Simulation summary

Q: What does r²SCAN on HSE06 geometries give for the complex formed by a substitutional Y impurity at the Al site and a substitutional Ga impurity at the Al site in sapphire (Al2O3) (charge -1, spin 1/2, about C1 symmetry, nucleus: O with 3 Al at 1.83 to 1.97 Å and 1 Ga at 1.88 Å, 1.88 Å from the atom with the most spin) (remark: this charge is never the stable one; in a test radical the isotropic part was over 25% off the all-electron value)?
A: The ¹⁷O A_iso is -59.8 MHz and the ¹⁷O dipolar hyperfine coupling T (A∥ = a_iso + 2T) is -5.70 MHz.

Q: What does r²SCAN on HSE06 geometries give for In on Hf's site next to Sc on Hf's site in monoclinic HfO2 (P21/c) (charge -1, spin 1/2, about C1 symmetry, nucleus: O with 2 Hf at 2.02 to 2.09 Å and 1 In at 2.10 Å, 2.67 Å from the atom with the most spin) (remark: a lower, rearranged state exists; in a test radical the isotropic part was over 25% off the all-electron value)?
A: The ¹⁷O A_iso is -7.30 MHz and the ¹⁷O dipolar hyperfine coupling T (A∥ = a_iso + 2T) is -5.69 MHz.